| Compound | Symmetry | Case | Method | Remark | Result |
|---|---|---|---|---|---|
| an SnS-type monolayer of GeSe | - | at +4% biaxial strain, relaxed from a polar start | LDA | not checked against measurements | 2D stress along the armchair axis (positive if tensile) 1.79 N/m; 2D stress along the zigzag axis (positive if tensile) 2.74 N/m |
| a regular Si-O bond near the interface of amorphous SiO2 on amorphous InGaZnO4 (model 2) | - | 0.8 Å into the amorphous SiO2 from interface 2, total charge 0, reaction: Si-O + H2 → Si-H + H-O | r2SCAN | one path at one site in one model; not checked against measurements | energy of the initial state relative to the neutral site alone and H2 in the gas 0.19 eV; energy of the final state relative to the neutral site alone and H2 in the gas 1.64 eV |
| a free-standing (010) film of 6 cation layers cut from polar orthorhombic (Pca21) ZrO2 | - | polar axis c, with 2 × (O replaced by 2 F) on each face per 27 Å² cell | HSE06 on r2SCAN+rVV10 geometries | not checked against measurements; it may have no barrier to the lower form; only metastable; the k-mesh can miss a band edge | electron affinity (from the bulk band edge, face with the higher vacuum level) 5.16 eV; electron affinity (from the bulk band edge, face with the lower vacuum level) 3.20 eV |
| α-quartz silica | P3221, trigonal | silicon-site mercury (Hg_Si), net spin 0 μB at charge 0 and 1 μB at charge -1, in a metastable form at charge -1 | DD-r2SCAN | a lower electronic state was found; other motions may carry the capture; the carrier changes its orbital on the way; one vibration describes it poorly; such barriers missed their lab check, and real ones can be far lower | Marcus capture barrier (hole capture at charge -1) 0.00 eV |